rMS-RPBEl gives ErPtSb [P42/mmc] an average DOS within approximately ±0.4 eV of the Fermi level of 1.677 states/eV per atom, a near-E$_F$ spin polarization of -75.62 % and a largest single-site spin moment (m$_{max}$) of 2.630 μB.

r²SCAN gives W$_2$NbS$_3$Se$_3$ [P3m1, trigonal] an average DOS within approximately ±0.2 eV of the Fermi level of 0.298 states/eV per atom.

PBEsol+SOC predicts that Ni4SnSiO8 [F-43m] (spins parallel) has a magnetic moment of 0.57 Bohr magnetons per atom.

r²SCAN predicts that YPd5Al4 [P4/mmm] (on the lattice of ScPd5Al4) (remark: doubtful) has an average DOS within approximately ±0.2 eV of the Fermi level of 0.352 states/eV per atom.

PET-OMat-S (machine-learned potential) predicts that Cr$_2$VTi$_3$N$_2$ [P$\bar{3}$m1, trigonal] has a V/N of 12.2 Å^3/atom.

LDA gives Sc4BiS3 [I4/mmm] an average DOS within approximately ±0.2 eV of the Fermi level of 0.506 states/eV per atom.

PBEsol gives PbCo$_2$Mg [P4/mmm, tetragonal] a wavenumber of the lowest-lying optical phonon at the Brillouin zone centre (negative if imaginary) of 116.5 cm⁻¹.

r²SCAN predicts that AlCu$_4$Ni$_2$ [R3m, rhombohedral] has a magnetic moment of 0.08 Bohr magnetons per atom.